First-principles data

We ran HSE06 hybrid DFT on ordered BaCdZn₀.₅Hg₀.₅Au₂ in C222 (remark: doubtful) and found that its density of states within about 0.2 eV of the Fermi level is 0.432 states/eV per atom.
When Bi₂O₂Te in I4/mmm (+2% uniaxial strain parallel to [001]) is calculated with TM, the density of states within about 0.2 eV of the Fermi level is 0.051 states/eV per atom, the energy relative to the unstrained cell is 1.747 meV/atom and the uniaxial stress, positive in tension is 1.583 GPa.
When In2Ga2Sb3As in P3m1 is calculated with DFT (PBEsol), the density of states within about 0.2 eV of the Fermi level is 0.082 states/eV per atom.
When Cu₅Au in P6̄2m (using the AuZn₅ cell parameters) is calculated with MS-B86bl, the density of states within about 0.2 eV of the Fermi level is 0.335 states/eV per atom.
When Hf₃N₂ in R3̄m (using the Ti₃N₂ cell parameters) is calculated with MS-PBEl, the density of states within about 0.2 eV of the Fermi level is 0.334 states/eV per atom.
When ordered BaIn₀.₅Al₁.₅ in Cm is calculated with DFT (PBEsol), the density of states within about 0.2 eV of the Fermi level is 0.164 states/eV per atom, the shear modulus (Hill average) is 31.18 GPa, the Young's modulus (Hill average) is 73.72 GPa, the Drude plasma energy (mean over directions) is 2.110 eV, the resistivity times mean free path, ρλ (mean over directions) is 59.61 10⁻¹⁶ Ω m² and the Poisson's ratio (Hill average) is 0.182.
We ran r2SCAN meta-GGA on NbHfN in Pmn2₁ and found that its density of states within about 0.2 eV of the Fermi level is 0.264 states/eV per atom, its Drude plasma energy (mean over directions) is 2.420 eV and its resistivity times mean free path, ρλ (mean over directions) is 38.02 10⁻¹⁶ Ω m².
When MoSi2-type AlAu2 in I4/mmm is calculated with optB88-vdW, the density of states within about 0.2 eV of the Fermi level is 0.239 states/eV per atom and the mean Fermi velocity is 11.71 10⁵ m/s.
When In₂Se in P3̄m1 (-1.5% (112̄0) biaxial strain) is calculated with HSEsol, the density of states within about 0.2 eV of the Fermi level is 0.278 states/eV per atom and the mean Fermi velocity is 9.198 10⁵ m/s.
We ran r2SCAN meta-GGA on CoAl4 in I4/m and found that its density of states within about 0.2 eV of the Fermi level is 0.421 states/eV per atom.
When Cr₂WTa in Fm3̄m is calculated with DFT-LDA, the density of states within about 0.2 eV of the Fermi level is 0.590 states/eV per atom, the mean Fermi velocity is 5.351 10⁵ m/s, the shear modulus (Hill average) is 113.5 GPa, the Young's modulus (Hill average) is 300.7 GPa, the elastic constant C11 is 509.3 GPa and the elastic constant C12 is 173.3 GPa.
We ran HSE12 on AlBAsSb in Pmm2 (+4.5% uniaxial strain parallel to [001]) and found that its density of states within about 0.2 eV of the Fermi level is 0.014 states/eV per atom.
We ran AM05 on full-Heusler SnPd₂Y (2.5 GPa) and found that its density of states within about 0.2 eV of the Fermi level is 0.507 states/eV per atom and its mean Fermi velocity is 5.067 10⁵ m/s.
When ordered Hf₀.₅Ti₀.₅Ru in Fm3̄m (+1.2% (001) biaxial strain) is calculated with mBEEF, the density of states within about 0.2 eV of the Fermi level is 0.200 states/eV per atom, the energy relative to the unstrained cell is 5.427 meV/atom and the mean in-plane stress, positive in tension is 5.489 GPa.
When Al₅N₂As₃ in R3m is calculated with DFT-LDA, the density of states within about 0.2 eV of the Fermi level is 0.083 states/eV per atom.
We ran DFT-LDA on GaMg₃O in Pm3̄m and found that its density of states within about 0.2 eV of the Fermi level is 0.291 states/eV per atom.
We ran r2SCAN meta-GGA on ScLaAs in P4/nmm (using the SrScAs cell parameters) and found that its density of states within about 0.2 eV of the Fermi level is 1.329 states/eV per atom, its Drude plasma energy (mean over directions) is 2.714 eV, its Drude plasma energy (in the basal plane) is 2.839 eV, its Drude plasma energy (along c) is 2.444 eV, its resistivity times mean free path, ρλ (mean over directions) is 16.51 10⁻¹⁶ Ω m² and its resistivity times mean free path, ρλ (in the basal plane) is 15.88 10⁻¹⁶ Ω m².
We ran DFT-LDA on Zn₄Ag₃Pt in P4/mmm and found that its density of states within about 0.2 eV of the Fermi level is 0.291 states/eV per atom.
When WC-type NbN is calculated with HISS, the density of states within about 0.2 eV of the Fermi level is 0.023 states/eV per atom.
When VZrTa₃N₅ in P3m1 is calculated with HISS, the density of states within about 0.2 eV of the Fermi level is 0.155 states/eV per atom.
We ran PBEsol+SOC on ZnLuLaCa in I4/mmm and found that its density of states within about 0.2 eV of the Fermi level is 1.130 states/eV per atom.
When LaTi5Al4 in P4/mmm is calculated with mBEEF, the density of states within about 0.2 eV of the Fermi level is 1.015 states/eV per atom.
When SnPd₂Ca in R3̄m is calculated with DFT (PBEsol), the density of states within about 0.2 eV of the Fermi level is 0.487 states/eV per atom, the mean Fermi velocity is 7.131 10⁵ m/s, the shear modulus (Hill average) is 30.66 GPa, the Young's modulus (Hill average) is 76.46 GPa, the elastic constant C11 is 167.2 GPa and the elastic constant C12 is 79.41 GPa.
We ran PBEsol+SOC on RhRuMnHf in F4̄3m and found that its density of states within about 0.2 eV of the Fermi level is 0.726 states/eV per atom, its largest spin moment on one atom is 3.579 μB and its largest orbital moment on one atom, in size is 0.031 μB.
We ran optPBE-vdW on Y2PdAg in P4/mmm (-1% biaxial strain in the (110) plane) (remark: doubtful) and found that its density of states within about 0.2 eV of the Fermi level is 0.805 states/eV per atom and its mean Fermi velocity is 4.563 10⁵ m/s.
We ran r²SCAN+D3(BJ) on VMo₃Ta₂C₃ in P3m1 (using the Ta₂Nb₃VC₃ cell parameters) and found that its density of states within about 0.2 eV of the Fermi level is 0.460 states/eV per atom.
We ran r²SCAN+D3(BJ) on ordered Zr₀.₅Ti₀.₅Te₂ in P2/m and found that its density of states within about 0.2 eV of the Fermi level is 0.302 states/eV per atom.
When Zr₂CSb in R3̄m is calculated with HSE06 hybrid DFT, the density of states within about 0.2 eV of the Fermi level is 0.439 states/eV per atom and the mean Fermi velocity is 6.021 10⁵ m/s.
When Al₃AgTi₂ in Cmmm (+1.5% (010) biaxial strain, out-of-plane dimension fixed) is calculated with r2SCAN meta-GGA, the density of states within about 0.2 eV of the Fermi level is 0.470 states/eV per atom, the energy relative to the unstrained cell is 5.954 meV/atom and the mean in-plane stress, positive in tension is 3.800 GPa.
When InGeTe2 in R-3m (+3% biaxial strain in the (0001) plane, other dimensions held) is calculated with HSE06 hybrid DFT, the density of states within about 0.2 eV of the Fermi level is 0.400 states/eV per atom, the mean Fermi velocity is 8.015 10⁵ m/s, the energy relative to the unstrained cell is 16.82 meV/atom and the mean in-plane stress, positive in tension is 2.967 GPa.
When GaHf₂P in P6₃/mmc is calculated with HSE06 hybrid DFT, the density of states within about 0.2 eV of the Fermi level is 0.263 states/eV per atom, the shear modulus (Hill average) is 71.23 GPa, the Young's modulus (Hill average) is 179.7 GPa, the elastic constant C11 is 194.7 GPa, the elastic constant C12 is 85.14 GPa and the elastic constant C13 is 92.39 GPa.
When Ge₃SSeTe₄ in P3m1 (using the Hf₃SSeTe₄ cell parameters) is calculated with LDA (VWN), the density of states within about 0.2 eV of the Fermi level is 0.762 states/eV per atom.